Calculations on Ca-Si co-doped h-BN-like AlN (16.7% Ca, 16.7% Si of cation sites), constrained to be planar (fully relaxed Al32Ca8Si8N48 supercell, one special quasi-random structure) with DFT-r2SCAN (remark: not checked against measurements) yield an energy relative to the wurtzite phase of 329.3 meV per formula unit. With B2GP-PLYP-D3(BJ)//ωB97X-D3(BJ), we obtain for the gas-phase dissociative electron attachment e⁻ + norbornadiene → C7H7 (SMILES C1=CC2C=C[C]1C2) + H⁻ (parent molecule: bicyclo[2.2.1]hepta-2,5-diene) (remark: not checked against measurements) a thermochemical threshold energy at 0 K of 4.07 eV. Calculations on gallium arsenide (GaAs) in No. 216 (pure shear stress on the (110) plane in the [1-10] direction) with DFT-r2SCAN yield a true shear stress (at 1.4% shear strain) of 0.46 GPa, a true shear stress (at 3.5% shear strain) of 1.16 GPa, a true shear stress (at 7% shear strain) of 2.29 GPa, a true shear stress (at 10.5% shear strain) of 3.35 GPa, a true shear stress (at 14% shear strain) of 4.32 GPa and a true shear stress (at 17.5% shear strain) of 5.17 GPa. With r2SCAN ΔSCF on r2SCAN+rVV10 geometries, we obtain for a surface O atom (bonded to H and 2 Ir; donating an H bond to I; 0.5 Å above the adsorbate-free surface's top heavy atom) beside reacted HI (split into I (on Ir) and H (on O)) on Ir(111) surface with a 1/4 ML (2×2) oxygen overlayer in fcc hollow sites (adsorbate coverage of 0.98 per nm²) (remark: its lab check passed, but had no case like this; other products may be lower) a core-level O 1s binding energy (from the Fermi level, calibrated to one measured line) of 530.62 eV. With ωB97M-V//ωB97X-D3(BJ), we obtain for gaseous NHBr2 (name: dibromoamine) a vertical ionization energy of 9.85 eV. Calculations on the reaction O-Mo(NtBu)2(NMe2)* + NH3 → O-Mo(NtBu)2(NH2)* + HNMe2 (co-reactant's ligand exchange; following O-H* + Mo(NtBu)2(NMe2)2 → O-Mo(NtBu)2(NMe2)* + HNMe2; the grafted Mo is bonded to one O of the surface) on hydroxylated (101) surface of α-cristobalite SiO2, 4.9 OH nm⁻², all single silanols (1.63 nm² slab cell) with r2SCAN+rVV10 (remark: not checked against measurements) yield an adsorption energy before reaction (negative if bound) of -0.67 eV, a reaction energy (from the separated reactants to the separated products) of 0.36 eV, a reaction energy (from the separated reactants to the separated products, at the best site found) of 0.30 eV, a reaction energy (from the separated reactants to the adsorbed products, before desorption) of -0.32 eV and a desorption energy of the gaseous product of 0.68 eV. With harmonic transition-state theory on r2SCAN+rVV10//rev-vdW-DF2, we obtain for the reaction Co(CO)* → Co* + CO* on Si-terminated CoSi2(111) precovered with 2.7 Co per nm² (simulation cell of 1.12 nm² in the surface plane) (remark: the same calculation in rev-vdW-DF2 missed its lab check on clean surfaces' barriers; may include the slab's own magnetism; the program warned about an electronic state; only an estimate, as no saddle converged) a log10 of the backward rate constant in s⁻¹ (300 °C, per site at unit coverages) of 2.2. Calculations on HI on clean anatase TiO2(101) (molecular adsorbate, areal density 0.86 nm⁻²) with RPBE-D3//r2SCAN+rVV10 (remark: not checked against measurements; at best metastable, as a reacted form is lower in r2SCAN+rVV10) yield an adsorption energy (negative if bound) of -0.43 eV.